## orthorhombic InGaAl2P4 [Pmm2, #25]
DFT-HSE06 results
calculated smallest direct gap: 2.328 eV

## triclinic Mo3Se3S2Te [P1, #1]
DFT-r2SCAN results
remark: doubtful
mean electron effective mass: 0.73 m_e

## tetragonal Zn2LaSi2 [P4/mmm, #123], constrained to the Mg2LaSi2 lattice
DFT-HSE06 results
calculated band gap: 0.0 eV

## monoclinic Ag2Sb2O7 [C2/m, #12]
HISS results
volume: 15 Å³/atom

## Be2CdS2Se [Cmc21]
DFT-r2SCAN results
static dielectric constant: 9

## Pd5Ag2Cu [I4/mmm]
DFT-r2SCAN results
volume: 15 Å³/atom

## monoclinic ordered As2Se1.5Te1.5 [Cm, #8], ε_biax = -3% in the (100) plane
PET-OMAD-S+D3(BJ) (machine-learned potential) results
energy relative to the unstrained cell: 10.99 meV/atom
mean in-plane stress, positive in tension: -2.531 GPa

## trigonal ordered Ga0.5Al0.5P [P3m1, #156]
PET-OMAD-S (machine-learned potential) results
shear modulus (Hill average): 42.65 GPa
Young's modulus (Hill average): 108.5 GPa
elastic constant C11: 141.4 GPa
elastic constant C12: 56.02 GPa
elastic constant C13: 39.11 GPa
elastic constant C33: 164.9 GPa

## SrCaCdTeO6 [Cm]
AM05 results
mean electron effective mass: 0.39 m_e

## NaLi3B2F10 [C2/m]
DFT-r2SCAN results
static dielectric constant: 6

## orthorhombic PbCdSe2 [Pmc2_1, #26]
DFT-HSE06 results
formation energy: -0.6 eV/atom

## tetragonal MoSn2 [I4/mcm, #140]
PBEsol+DMFT results
largest lasting moment of a d shell in the paramagnet: 0.130 μB
largest instantaneous moment of a d shell: 1.745 μB
mass enhancement of the quasiparticles: 1.118

## trigonal Sc3TiSn2N2 [P3m1, #156]
DFT-HSE06 results
calculated band gap: 0.0 eV

## W2N [P63/mmc]
TM results
density of states within about 0.2 eV of the Fermi level: 0.606 states/eV per atom

## cubic Mg2Si [Fm-3m, #225], +2% [111] uniaxial strain
DFT-PBEsol results
lowest optical phonon at the zone centre (negative if imaginary): 250.4 cm⁻¹

## tetragonal Ba4Sn3O10 [I4/mmm, #139]
rigid-ion Morse (force field) results
remark: without LO-TO splitting
highest zone-center phonon frequency: 672 cm-1

## tetragonal ordered Al0.5In0.25Ga0.25 [P4/mmm, #123]
r2SCAN+rVV10 results
formation energy: 0.2 eV/atom

## orthorhombic In3GaAs2Bi2 [Pmm2, #25]
DFT-r2SCAN results
density: 6.435 g/cm³
mean distance to the nearest neighbour: 2.664 Å
lattice constant a: 4.444 Å
lattice constant b: 8.962 Å
lattice constant c: 6.362 Å
mean distance from the Bi site to its 4 nearest neighbours: 2.830 Å

## Sr2Rh3Mg [R-3m]
rev-vdW-DF2 results
remark: doubtful: the average over energy may be far from the value at the Fermi level itself, and can even change the other way
density of states within about 0.4 eV of the Fermi level: 0.950 states/eV per atom

## Hg2Ga2S3Te [P3m1], at 1 GPa
MGGAC results
density of states within about 0.2 eV of the Fermi level: 0.523 states/eV per atom

## rhombohedral GeSbSe3 [R3m, #160]
rVV10 results
density: 5.505 g/cm³
mean distance to the nearest neighbour: 2.789 Å
lattice constant a: 3.964 Å
lattice constant c: 28.68 Å
mean distance from the Se site to its first shell of neighbours: 2.871 Å

## orthorhombic VAu [Pmma, #51]
DFT-PBEsol results
lowest optical phonon at the zone centre (negative if imaginary): 81.45 cm⁻¹
electron-phonon coupling constant λ: 0.410
electrons' mean free path at 300 K: 3.262 nm

## orthorhombic W2RuPt [Cmmm, #65]
DFT-PBEsol results
formation energy: -0.1 eV/atom

## Zn2GaAl2 [P-3m1]
SevenNet-l3i5 (machine-learned potential) results
remark: without LO-TO splitting
highest zone-center phonon frequency: 231 cm-1